| Compound | Symmetry | Case | Theory | Result |
|---|---|---|---|---|
| Ge5Si10C | P3m1 | +2% biaxial strain in the (0001) plane | AM05 | density of states within about 0.4 eV of the Fermi level 0.079 states/eV per atom |
| CsYbBr3 | Pm-3m, no. 221 | - | DFT (PBEsol) | shear modulus (Hill average) 14.04 GPa; Young's modulus (Hill average) 35.58 GPa; elastic constant C11 59.61 GPa; elastic constant C12 8.46 GPa; elastic constant C44 9.17 GPa; Poisson's ratio (Hill average) 0.268 |
| Ti4GaSn | P-6m2 | - | PET-MAD-S 1.6 (machine-learned potential) | bulk modulus 116 GPa |
| KAg2PCl6 | R3, no. 146 | - | PET-MAD-S 1.6 (machine-learned potential) | energy of formation -0.94 eV/atom |
| V4CrRu3 | P4/mmm, no. 123 | - | PET-OMat-S (machine-learned potential) | bulk modulus 233 GPa |
| SrEu4Mg | P4/mmm, no. 123 | on the lattice of SrCa4Mg | HISS | density of states within about 0.2 eV of the Fermi level 0.856 states/eV per atom; spin polarisation near the Fermi level 19.59 %; largest spin moment on one atom 7.268 μB |
| cesium hexafluorobromate (CsBrF6) | R-3m, no. 166 | -3% uniaxial strain along [0001] | hybrid DFT (HSE06) | mean transverse strain 0.918 % |
| PdSiS2Se | C2/m, no. 12 | - | rev-vdW-DF2 | energy of formation -0.53 eV/atom |